(001) Na2 O3 Ti1 surface (space group C2/c), 5.0 Å thick / r2SCAN meta-GGA / electron affinity 0.84 eV